SrBaHf2O6 (space group P4/mmm); rev-vdW-DF2; average electron effective mass: 0.48 mₑ
Sc3Ag3VSe8 (space group R-3m); HSE06 (remark: doubtful: it includes the strain energy of another functional's geometry); formation enthalpy: -1.2 eV per atom
MgPb4SSe4 (space group I4/m), +1% biaxial strain in (001), no Poisson relaxation; PBEsol; average electron effective mass: 0.19 mₑ
Ga3AlBSb5 (space group R3m); BLYP; computed bandgap: 0.0 eV
V5MoSi2 (space group P-4m2); PBEsol; average volume per atom: 13 Å^3/atom
AgTeS2 (space group Pmn21), +2% biaxial strain in (010), no Poisson relaxation; HSE06; DOS within ~0.2 eV of E_F: 0.122 states/eV per atom; E(ε) − E(0): 2.946 meV per atom; ⟨σ_∥⟩ (tension positive): 0.878 GPa
Ir2AgCuAl2 (space group P4mm); LDA (remark: doubtful: it includes the strain energy of another functional's geometry); formation enthalpy: -0.3 eV per atom
CaLa2MnO6 (space group R-3); r²SCAN; K_0: 140 GPa
MoSe2 (space group P21/m); r2SCAN+D3(BJ); average Mo-site bond length (2 nearest neighbors): 2.493 Å
Rb2MgCdF6 (space group Fm-3m); PBEsol; computed bandgap: 5.0 eV
SnPt3S8 (space group P-3m1); r2SCAN+D3(BJ); formation enthalpy: -0.5 eV per atom
YAsO4 (space group P21/c); PBEsol; lowest q = 0 optical phonon frequency ν_opt (minus sign if imaginary): -61.84 cm⁻¹; one-third of the trace of the high-frequency dielectric tensor: 4.923; static refractive index n(0) averaged over directions: 2.219
SrCa5Pt3Li3 (space group Cm); PBEsol (remark: doubtful: the average over energy may be far from the value at the Fermi level itself, and can even change the other way); DOS within ~0.4 eV of E_F: 0.543 states/eV per atom
C28H24N2O4S4 (space group P-1); r2SCAN+D3(BJ); computed bandgap: 1.3 eV
Ti2W5 (space group C2/m); r²SCAN; a-axis length: 10.03 Å; unit cell dimension b: 3.173 Å; c-axis lattice parameter: 7.105 Å; crystal density: 15.05 g/cc; mean nearest-neighbour distance: 2.712 Å; β (conventional cell): 97.95 °
C15 NbCo2 (space group Fd-3m), -1.2% uniaxial strain along [111]; r2SCAN-L; DOS within ~0.2 eV of E_F: 1.583 states/eV per atom; E(ε) − E(0): 2.196 meV per atom; longitudinal stress in uniaxial tension (+) or compression (−): -4.309 GPa
RbCrVCl6 (space group P-31c); r²SCAN; average volume per atom: 28 Å^3/atom
AgCrP2S6 (space group P2/c); HSE06 (remark: not the ground state); largest atomic spin magnetic moment: 2.893 μB
Sn2Ge3Se3Te2 (space group R-3m); PBEsol; formation enthalpy: -0.3 eV per atom
MnAl6 (space group Cmcm); r²SCAN; average volume per atom: 15 Å^3/atom
Zr2Ge (space group P4/nmm); TM; DOS within ~0.2 eV of E_F: 0.645 states/eV per atom
RbLiCuAs (space group P21/m), +3% biaxial strain in (001), no Poisson relaxation; PBEsol; average electron effective mass: 0.30 mₑ
Rb3RuH6 (space group Fm-3m), under 3 GPa pressure; r²SCAN; magnetic moment per atom: 0.1 μB per atom
cubic CsPbCl3 (space group Pm-3m), +1% equibiaxial strain in (001); GLLB-SC; computed bandgap: 3.6 eV
MnNi5Ga4 (space group P4/mmm), constrained to the MnNi5Al4 lattice; mBEEF; DOS within ~0.2 eV of E_F: 0.467 states/eV per atom; spin polarisation in the vicinity of the Fermi level: -15.02 %; largest atomic spin magnetic moment: 3.788 μB
CdAl2B6 (space group P6/mmm); PBEsol (remark: without LO-TO splitting); highest phonon wavenumber at q = 0 (without LO–TO splitting): 919 cm⁻¹
SrCr2O5 (space group P21/m); HSE06; average electron effective mass: 3.55 mₑ
Au6Cu5 (space group Immm); MACE-MPA-0 (machine-learned potential); lowest q = 0 optical phonon frequency ν_opt (minus sign if imaginary): 50.53 cm⁻¹
Eu4MgIn3 (space group R-3m); PBEsol; K_0: 36 GPa
KNaMnH6 (space group P4/nmm); PBEsol; average electron effective mass: 1.99 mₑ
Mg5In (space group Amm2); HSE06; computed bandgap: 0.0 eV
Mg2WMo (space group P4mm); MACE-MPA-0 (machine-learned potential); K_0: 98 GPa